First-principles data

At the DFT-r2SCAN level, Sc<sub>2</sub>HfZrO (space group P4/mmm, #123) shows a field gradient Vzz (Sc) of 1.95 ×10²¹ V/m², a field gradient's asymmetry (Sc) of 0.92, a quadrupole coupling size (Sc) of 10.4 MHz, a highest NQR line (Sc) of 2.02 MHz, a field gradient Vzz (Hf) of -4.53 ×10²¹ V/m² and a field gradient's asymmetry (Hf) of 0.00. At the DFT-r2SCAN level, Fe<sub>3</sub>Ru (space group Pmmn, #59) shows a plasma frequency of 2.62 eV, a rms Fermi velocity of 1.80 ×10⁵ m/s, a resistivity times mean free path of 14.7 ×10⁻¹⁶ Ω m², a lowest plasma frequency of 1.82 eV, a highest plasma frequency of 3.08 eV and a resistivity times mean free path along best axis of 11.0 ×10⁻¹⁶ Ω m².